DFT results

interstitial H in amorphous In-Ga oxide (In:Ga = 1:5), charge +1, as a hydroxyl whose O is bonded to Ga at 1.88 Å, Ga at 1.88 Å, with the next O 2.02 Å from H / r²SCAN (remark: a learned potential made the glass; this method's wavenumbers just missed their lab check) / O-H stretching frequency in the harmonic approximation 3626 cm-1 / R_O-H 0.971 Å / net Bader charge of H 0.63 e
a 2-atom Ti cluster on Si(100)-(2×1), with one H on each dimer atom, lowest form found, including any reaction with the surface / r2SCAN+rVV10 (remark: this method missed its lab check; an atom lies within the surface; includes the cost of raising sunken adatoms to the surface; it reacts with the surface, and a lower structure may well be missing) / Eb = [n E_adatom/slab − E_cluster/slab − (n − 1) E_slab]/n 0.62 eV
the gas-phase dissociative ionization e⁻ + CoCl2(NCMe) → CoCl2 + MeCN⁺ + 2 e⁻, NCMe: acetonitrile / B2GP-PLYP-D3(BJ)//ωB97X-D3(BJ) (remark: not checked against measurements) / thermochemical threshold at 0 K 12.98 eV
IGZO in P2/m, interstitial Au (Au_i) diffusion, with its cations ordered, path: the lowest for long-range travel along one line, charge +1 / HSE (remark: depends on the cell's size; not checked against measurements) / migration energy 0.96 eV
bare NiSi(010), in the setting Pnma, whose b is the shortest axis, C atom (in C4F6, which has no bond to the surface; bonded to F and 2 C; one of 2 alike) of reacted octafluorocyclobutane (split into C4F6 (with no bond to the surface) and 2 × F (on Si)), coverage 0.89 per nm² / r2SCAN+rVV10 (remark: the thin slab distorts; the surface is metastable, as it has a lower form; other products may be lower) / bonded C–F distance 1.30 Å / d_min(C–C) 1.34 Å / C-C bond length (max) 1.50 Å / vertical position with respect to the top non-H surface atom prior to adsorption 3.3 Å
perovskite SrHfO3 with 1 Y_Hf and 1 Ta_Hf substitutions in 8 formula units, lowest arrangement found, stress-free, space group P-1, pseudocubic axes a ≤ b ≤ c / GGA-PBEsol (remark: not checked against measurements) / a 4.075 Å / cell parameter along the b axis 4.082 Å / unit cell parameter c 4.088 Å / volume per f.u. 68.00 Å³ / average M–X–M angle between connected octahedra 155.6 deg / maximum absolute deviation of the lattice angles α, β, γ from 90° 0.5 deg
a free-standing (111) film of 4 cation layers cut from polar orthorhombic (Pca21) HfO2, polar axis c, with 4 H2O taken up on each face and 1 × (H⁺ taken off on the positive face and H⁺ added on the negative face) per 45 Å² cell / r2SCAN+rVV10 (remark: not checked against measurements) / cation layer 1–2 spacing (numbering from the +P face) 2.944 Å / cation layer 2–3 spacing (numbering from the +P face) 2.939 Å / cation layer 3–4 spacing (numbering from the +P face) 2.931 Å
gas-phase reaction SnMe(OMe)3 → Sn(OMe)3 + Me / a collision-limit estimate on CCSD(T)//PBE0-D3(BJ) (remark: not checked against measurements) / maximum possible log10 k∞ at 200 °C, k∞ in s⁻¹ -13.5 / maximum possible log10 k∞ at 300 °C, k∞ in s⁻¹ -7.9 / maximum possible log10 k∞ at 400 °C, k∞ in s⁻¹ -4.0
isolated neutral C–Te atom pair, lowest electronic state found, relative to the separate atoms / scalar-relativistic MP2 (remark: not checked against measurements) / interaction energy at a separation of 0.15 Å 10233.3 eV / interaction energy at a separation of 0.2 Å 5968.5 eV / interaction energy at a separation of 0.25 Å 3713.9 eV / interaction energy at a separation of 0.3 Å 2441.7 eV / interaction energy at a separation of 0.35 Å 1693.6 eV / interaction energy at a separation of 0.4 Å 1226.9 eV
beta-gallium oxide, Ti at the Ga position complexed with N at the O position, in its lowest form at each charge / HSE (remark: the pair may not be bound; the supercell may bias an open shell's anisotropy; not checked against measurements) / (+1/0) charge transition level above the VBM at -1.5% hydrostatic volume change 1.742 eV / (+1/0) charge transition level above the VBM at +1.5% hydrostatic volume change 1.777 eV / CTL (+1/0) referenced to the valence band edge, -2% in-plane biaxial strain on (001) 1.693 eV / CTL (+1/0) referenced to the valence band edge, +2% in-plane biaxial strain on (001) 1.730 eV / (+1/0) charge transition level above the VBM at -1% strain under uniaxial stress along [100] 1.750 eV / (+1/0) charge transition level above the VBM at +1% strain under uniaxial stress along [100] 1.768 eV
palladium in Fm-3m, interstitial C (C_i) diffusion / RPBE on rescaled r2SCAN geometries (remark: the same calculation in r2SCAN missed its lab check on diffusivities; run without spin, though r2SCAN would give the crystal moments) / migration energy for three-dimensional diffusion excluding zero-point energy 1.16 eV / Em for 3D diffusion (incl. r2SCAN ZPE) 1.15 eV
dangling bond on a Si atom bound to one O and two other Si atoms in the vicinity of the interface of HfO2-capped nitrided SiO2 on Si(001), 0.4 Å into the Si from interface 4, the lower (001) face of Si against SiO2, total charge 0, reaction: Si• + H2 → Si-H + H / r²SCAN (remark: one path at one site in one model; the released atom ends up bonded, not free; more than one step, with one saddle converged; the same calculation in HSE06 missed its lab check) / energy of the transition state with respect to the neutral dangling bond plus free H2 0.93 eV
SiO2-covered GaN(1-100), mean line of the regular N atoms inside the GaN in a stack / HSE06 ΔSCF (remark: one small model of the interface) / N 1s XPS binding energy from the valence-band edge of GaN, calibrated with one measured peak 395.31 eV
β-silicon nitride, N-site vacancy complexed with a Si antisite on the N site, on the N site with 3 Si neighbours at a mean 1.73 Å and the N site with 3 Si neighbours at a mean 1.74 Å, net spin 1 μB at charge +1 and 0 μB at charge 0, in a metastable form at charge +1 / HSE06 + one-dimensional multiphonon theory (remark: such values missed their lab check badly, and real capture can be far faster) / σp (direct multiphonon, 300 K, q = 0) 9.8e-16 cm² / σp (direct multiphonon, 150 K, q = 0) 1.1e-15 cm² / σp (direct multiphonon, 450 K, q = 0) 1.1e-15 cm² / Cp (300 K, direct multiphonon capture, defect charge q = 0 before capture) 1.1e-08 cm³/s / Ea(σp) near 300 K, q = 0 before capture 0.00 eV
osmium in P63/mmc, interstitial O atom, under 1 bar each of H2O and H2, if no compound forms / r²SCAN (remark: this method missed its lab check on heats of solution) / log10 of the equilibrium concentration of dissolved O in atoms per host atom at 100 °C -68.1 / log10 of the equilibrium concentration of dissolved O in atoms per host atom at 400 °C -38.8 / log10 of the equilibrium concentration of dissolved O in atoms per host atom at 800 °C -25.0
Al–O bond cleavage by HCl in the aluminum silicate cluster model Al(OH)2(H2O)-OSi(OH)3 in aqueous solution, 3 further explicit waters, etchant at 1 mol/L, its parts already together, a path on which the metal first binds the new group / r2SCAN-D4/SMD//B3LYP-D4 (remark: this method missed its lab check; includes the metal's uptake of water; the metal may hold too few waters; forms with a further bridge, which can be much lower, were left out) / Gibbs free energy of the product complex relative to the separated reactants at 25 °C -12.5 kJ mol⁻¹
the gas-phase reaction HfCl3(NHtBu) → HfCl3(NH2) + Me2C=CH2 / transition-state theory on ωB97M(2)//PBE0-D3(BJ) (remark: not checked against measurements) / log10 of the high-pressure-limit unimolecular rate constant k∞ in s⁻¹ at 200 °C -15.9 / log10 of the high-pressure-limit unimolecular rate constant k∞ in s⁻¹ at 300 °C -10.6 / log10 of the high-pressure-limit unimolecular rate constant k∞ in s⁻¹ at 400 °C -6.9
gaseous SiH2(NC4H8), name: dihydrido(pyrrolidino)silicon / ωB97M-V//ωB97X-D3(BJ) (remark: not checked against measurements) / IE_ad 6.07 eV
trigonal tellurium, substitutional O, with the pure elements as reservoirs / r2SCAN+rVV10 with HSE06 band edges (remark: an unsure finite-size correction; not checked against measurements) / ΔHf (EF = E_VBM + Eg/2) -0.11 eV / lowest-formation-energy charge state at midgap 0.00 e
amorphous oxide with a metal composition of In:Ga:Zn = 3:1:1, In atom (neighbours O at 2.10, 2.13, 2.18, 2.18 and 2.21 Å; nearest metal Ga at 3.00 Å; 2.24 Å from the defect) at an O vacancy (charge +1; the missing O was bonded to 4 In; nearest metals In at 2.1 Å, In at 2.2 Å, In at 2.6 Å, In at 2.6 Å and In at 3.7 Å) / r²SCAN (remark: a learned potential made the glass; it may ionize in a larger cell; this form is never the stable one in HSE06) / integrated s spin density within the atom's PAW sphere 0.028 electrons / p-orbital spin population in the atom's PAW sphere 0.019 electrons / atomic d spin population ρd within the PAW radius 0.005 electrons
electron-attachment-induced cleavage of vapor-phase SiF2Br into neutral SiF2 and the atomic bromine anion / r2SCAN-D4//ωB97X-D3(BJ) (remark: not checked against measurements) / thermochemical threshold at 0 K -1.01 eV
one I-for-Si substitution 5.6 Å deep in ZrSi2(021) with Si termination, axes c < a < b / r2SCAN+rVV10 on rescaled rev-vdW-DF2 geometries (remark: the same calculation in rev-vdW-DF2 missed its lab check on pure metals) / incorporation energy of I in place of Si (I supplied by gaseous HI minus ½ H2, displaced atom going to crystalline Si) 3.14 eV
reaction OsOF3(g) + e⁻ → OsOF2⁺(g) + F⁻(g) + e⁻ / CCSD(T)//ωB97X-D3(BJ) (remark: not checked against measurements; some of this molecule's thresholds have a large triples correction) / thermochemical threshold at 0 K 10.07 eV
4H-SiC in P63mc, Br on C's site, 4H polytype, hexagonal (h) C site, charge +3 / r²SCAN / bromine–silicon distance for the 3 closest silicon neighbors 2.33 Å / k_stretch(Br–Si) for the 3 nearest Si atoms 5.5 eV/Å² / d(Br–Si) for the 4th nearest Si atom 2.35 Å / Br–Si stretching force constant for the 4th nearest Si atom 5.1 eV/Å²